Ba3AlN3 [P21/c], temperature: 900, bands: hse06, carriers: electrons, doping: 19 | perturbation theory (r2SCAN) | electronic permittivity, as AMSET was given it: 7.1
CuZnO2 [C2] | r2SCAN+U | calculated least direct gap: 1.83 eV
Mo2Tc [I4/mmm], (1 1 2) surface | r2SCAN+rVV10 | work function: 3.98 eV
NaGaSb4 [Pnma] | hybrid DFT (HSE06) | calculated least direct gap: 0.72 eV
LiLa2VO6 [C2], temperature: 300 | DFT (r2SCAN) | lattice thermal conductivity in its best direction at 300 K by the Boltzmann equation in r2SCAN: 6.05 W/(m K) | mean lattice thermal conductivity with one isotope of each element at 300 K by the Boltzmann equation in r2SCAN: 4.82 W/(m K) | share of the heat-carrying phonons' scattering that is by four-phonon collisions at 300 K by the Boltzmann equation in r2SCAN: 7.0 % | free path beyond which half of the heat is carried at 300 K by the Boltzmann equation in r2SCAN: 8.6 nm | lattice thermal conductivity along a at 300 K by the Boltzmann equation in r2SCAN: 2.47 W/(m K) | lattice thermal conductivity along b at 300 K by the Boltzmann equation in r2SCAN: 5.92 W/(m K)
Ti6NbVCN7 [R3m] | DFT (r2SCAN) | formation energy: -1.67 eV/atom
ZrSnO3 [R-3] | DFT (r2SCAN) | net magnetic moment: 0.00 μB/atom
Mo2Ga2C [P63/mmc], (10-11) surface | DFT (r2SCAN) | surface energy: 1.75 J/m2
α-beryllium oxide, temperature: 300 | DFT (r2SCAN) | lattice thermal conductivity along c at 300 K by the Boltzmann equation in r2SCAN: 373.05 W/(m K); vs lab value: thermal conductivity = 250 W/(m K) (approximate)
Cs2HgSnTe4 [C2/c] | r2SCAN+rVV10 | bulk modulus: 16 GPa
ScTi2W2MoC6 [R3m], spin-orbit: if heavy | Eliashberg theory (on r2SCAN's linear response, with PBEsol's spin-orbit correction) | superconducting temperature by isotropic Eliashberg theory: 4.1 K | superconducting temperature by anisotropic Eliashberg theory in r2SCAN, with any correction for spin-orbit coupling: 4.6 K | electron-phonon coupling λ: 0.61 | logarithmic mean energy of the phonons that couple in r2SCAN, with any correction for spin-orbit coupling: 25.4 meV | Sommerfeld coefficient γ in r2SCAN, with any correction for spin-orbit coupling: 9.58 mJ/(mol K²) | London penetration depth without defects in r2SCAN, with any correction for spin-orbit coupling: 101 nm
LiAuGa2Te4 [I-42m] | r2SCAN+rVV10 | density: 6.08 g/cm³ | energy above competing phases: 45 meV/atom | cohesive energy: 3.13 eV/atom